* clean TiN (100) facet, reaction Zr(NMe2)4 → Zr(NMe2)3* + NMe2* (Zr(NMe2)4 = tetrakis(dimethylamido)zirconium), 1.16 nm² surface unit cell: optB88-vdW//r2SCAN+rVV10 (remark: not checked against measurements) reaction energy with the products still adsorbed, referenced to the separated reactants -2.36 eV